Calculated properties

## hexagonal Ra2Ba3AuSb3(10-12) slab (P6_3/mcm)
DFT (r2SCAN) results
surface energy per unit area: 0.49 J m⁻²

## monoclinic Fr2BiCu3F11 (Pm)
r2SCAN+U results
mean atomic volume: 16.9 Å³ per atom